We ran DD-PBE0 on HSE06 geometries on Zn on Al's site next to interstitial H in wurtzite AlN (P63mc) (charge +1, spin 1/2, about Cs symmetry, nucleus: N with 4 Al at 1.89 to 1.91 Å, 2.98 Å from the atom with the most spin, mean of 2 alike) and found that its ¹⁴N isotropic hyperfine coupling constant is 1.61 MHz, its dipolar hyperfine coupling T of ¹⁴N (A∥ = A_iso + 2T) is 2.70 MHz, its quadrupolar coupling constant CQ for nitrogen-14 is 0.36 MHz and its spin density integrated over the atom's Voronoi cell is 0.048 electrons.